Computed values

TaCo7 (Fm-3m, #225), molybdenum atom occupying a tantalum lattice site (Mo_Ta), sublattice concentration 1/4
functional: DFT-PBEsol
substitution energy E_sub: 0.63 eV

SrVP2O8 (C2/m, #12), selenium atom occupying an oxygen lattice site (Se_O) (site 2 of 3), sublattice concentration 1/24
functional: DFT-r2SCAN
substitution energy E_sub: 3.71 eV

Ta2NbSi3C6 (P3m1, #156), germanium atom occupying a carbon lattice site (Ge_C) (site 6 of 6), sublattice concentration 1/24
functional: DFT-HSE06
substitution energy E_sub: 3.10 eV

In2AlAs3 (P1), Ge substituting for In (site 1 of 4), 1 in 12
functional: DFT-PBEsol
substitution energy E_sub: 0.97 eV